Computed values

Calculations on Mo4Se7S in R3m with r2SCAN+D3(BJ) yield a unit cell dimension a of 6.576 Å and a c of 19.39 Å.